Simulation summary

At the r2SCAN level, a Zn atom (neighbours O at 1.94, 1.97, 2.04, 2.18 and 2.26 Å; nearest metal Zn at 2.81 Å; 4.53 Å from the defect) at an O vacancy (charge +1; the missing O was bonded to 1 In, 1 Ga and 1 Zn; nearest metals Ga at 1.9 Å, In at 2.1 Å, Zn at 2.7 Å, Zn at 2.8 Å and Zn at 3.4 Å) in low-density amorphous InGaZnO₄ (5.53 g/cm³) (remark: a learned potential made the glass; it may ionize in a larger cell; this form is never the stable one in HSE06) shows a local s spin magnetization inside the PAW sphere of 0.006 electrons, a spin-up minus spin-down p occupancy of the atom's PAW sphere of 0.004 electrons and a local d spin magnetization in the PAW sphere of 0.002 electrons.